At the transition-state theory on ωB97M-V//r2SCAN+rVV10 level, the reaction O-H* + Hf(NMe2)4 → O-Hf(NMe2)3* + HNMe2 (Hf(NMe2)4 = tetrakis(dimethylamido)hafnium) at a full inhibitor layer of tris(dimethylamino)(methyl)silane (bound by SiMe(NMe2)3 + H* → SiC5H15N2* + C2H7N; 1.4 per nm²) on amorphous SiO₂ with 4.1 OH/nm² (1.45 nm² cell, gas at 10 Pa) (remark: not checked against measurements; one patch of a glass that a learned potential made; the slab has a lower form; with estimated vibrations) shows an activation energy for reaction out of the adsorbed state from the Arrhenius equation at 250 °C of 0.52 eV, a log10(k/s⁻¹) from the adsorbed state at 250 °C of 4.6, a log10(k_−1/s⁻¹) for the reverse step at 250 °C of 4.1 and a log10 of the reaction probability at 250 °C of -5.6.

At the HSE level, a Si vacancy near the interface of SiO2 on 4H-SiC(11-20) (3.8 Å into the 4H-SiC from interface 2, at a site bonded to 4 C) (remark: one site in one model; the defect moves or rebonds away from this site; this method missed its lab check) shows an E_t − E_v (+1/0), a-SiO₂ of 4.16 eV, an energy from the +1/0 transition level up to the amorphous SiO₂ CBM of 3.31 eV, a thermodynamic charge-state transition energy (0/-1) measured from the valence band top of 4H-SiC of 2.07 eV, a (0/-1) level below E_C of 4H-SiC of 1.06 eV, an E_t − E_v (0/-1), a-SiO₂ of 4.19 eV and an energy from the 0/-1 transition level up to the amorphous SiO₂ CBM of 3.28 eV.

At the HSE06+rVV10 on r2SCAN+rVV10 geometries level, one Cr adatom on unsupported graphene with a double vacancy whose 4 dangling bonds are each capped by one H (remark: not checked against measurements; assumes that the spin changes freely; a lower state that displaces an atom of the sheet isn't counted) shows a permeation barrier across the sheet, referenced to the lowest-energy site of 0.45 eV.

According to PBE0-D3(BJ), gaseous La(tBu)3 has a La-L bond length (L bound through C) of 2.463 Å, an intrinsic atomic orbital charge on the central La of 0.97 e and a q_Bader(La), central atom of 1.76 e.

At the DD-PBE0 on HSE06 geometries level, Re(Ga) in indium gallium zinc oxide (space group P2/m, No. 10) (Ga and Zn ordered in rows, charge +3, spin 1/2, about Cs symmetry, nucleus: In with 6 O at 2.11 to 2.36 Å, 3.72 Å from the atom with the most spin, mean of 2 alike) (remark: the isotropic part lacks core polarization) shows an isotropic hyperfine coupling constant a_iso for ¹¹⁵In of 11.0 MHz and a ¹¹⁵In anisotropic HF coupling A_aniso (A∥ = A_iso + 2A_aniso) of 1.20 MHz.

According to RPBE//rev-vdW-DF2, the reaction COH* → OH* + C* on Al/Sc-terminated Al3Sc(111) (remark: not checked against measurements; an adsorbed atom has sunk below the surface) has a reaction energy for separately adsorbed reactants and products of -1.99 eV.

At the r2SCAN + Boltzmann transport level, atomically smooth, adsorbate-free Al-terminated Pt₂Al₃(0001) in the P3̄m1 structure (cut with its top layer 0.97 Å above the next (Pt) layer, primitive surface cell) (remark: this method missed its lab check on pure metals) shows a diffuse scattering fraction 1 - p (0 for specular scattering) of 0.085, a (ρ − ρ_bulk)·d per surface of a thick film of 1.79 μΩ cm nm, a drift-momentum loss fraction 1 − p on electron scattering, as calculated before relaxation (specular = 0) of 0.081 and a dρ/d(1/t) per surface in the thick-film limit for specularity parameter p = 0 of 20.95 μΩ cm nm.

At the r²SCAN level, a Zn atom (bonded to 4 O; 2.51 Å from the defect) at interstitial H (charge +1; as a hydroxyl; nearest metals Zn at 2.4 Å, Zn at 2.5 Å, Zn at 2.5 Å, Zn at 2.5 Å and In at 2.6 Å) in indium zinc oxide (amorphous, 1 In per 3 Zn) (remark: not checked against measurements; a learned potential made the glass; without the cell's charged background, about 0.2 eV higher per unit of positive charge; with the core hole its sign may differ) shows an initial-state Zn 1s core-level shift (CLS) from the mean Zn binding energy in the defect-free film of 0.20 eV and a ΔE_B(Zn 1s, initial state) with respect to the same site in the defect-free cell of 0.12 eV.